DFT results

[r2SCAN+rVV10 with HSE06 band edges] CsCl(100) [Pm-3m]/BaCu2O2(001) [I41/amd]: VBO (film − the substrate) = -2.71 eV, CBO (film − the substrate) = 1.30 eV
[r2SCAN+rVV10 with HSE06 band edges] Rb2PtC2(10-10) [P-3m1]/ZnTe(110) [F-43m]: VBO (film − the substrate) = 2.02 eV, CBO (film − the substrate) = 1.47 eV
[r2SCAN+rVV10 with HSE06 band edges] GeTe(110) [Fm-3m]/ZnTe(110) [F-43m]: VBO (film − the substrate) = 0.600 eV, CBO (film − the substrate) = -1.15 eV
[r2SCAN+rVV10 with HSE06 band edges] Pnma PrScO3(001) on I-42d CuInSe2(110) (remark: 4f levels left out): VBO (film − the substrate) = -2.04 eV, CBO (film − the substrate) = 3.28 eV
[r2SCAN+rVV10 with HSE06 band edges] Bi2Se3(0001) [R-3m]/AlAs(111)A [F-43m]: VBO (film − the substrate) = 0.405 eV, CBO (film − the substrate) = -1.35 eV
[r2SCAN+rVV10 with HSE06 band edges] Sc4C3(100) [I-43d]/Ca2ZnN2(001) [I4/mmm]: VBO (film − the substrate) = 1.37 eV, CBO (film − the substrate) = 0.745 eV
[r2SCAN+rVV10 with HSE06 band edges] Aea2 Si2CN4(100) on Fm-3m NaBr(110): VBO (film − the substrate) = 0.102 eV, CBO (film − the substrate) = 0.533 eV
[r2SCAN+rVV10 with HSE06 band edges] I4/mmm K2HgO2(001) on F-43m GaAs(100), fit 2: VBO (film − the substrate) = -2.93 eV, CBO (film − the substrate) = -0.946 eV
[r2SCAN+rVV10 with HSE06 band edges] Bi2O2Se(101) [I4/mmm]/HfSiO4(100) [I41/amd]: VBO (film − the substrate) = 2.78 eV, CBO (film − the substrate) = -3.56 eV
[r2SCAN+rVV10 with HSE06 band edges] CaZrO3(001) [Pnma]/MnF2(100) [P42/mnm]: VBO (film − the substrate) = -0.599 eV, CBO (film − the substrate) = 0.217 eV
[r2SCAN+rVV10 with HSE06 band edges] NaO(0001) [P-62m]/MgB7(001) [Imma]: VBO (film − the substrate) = -1.49 eV, CBO (film − the substrate) = 0.336 eV
[r2SCAN+rVV10 with HSE06 band edges] R-3c GaF3(01-12) on Pnma Ca2Ge(001): VBO (film − the substrate) = -7.39 eV, CBO (film − the substrate) = -0.318 eV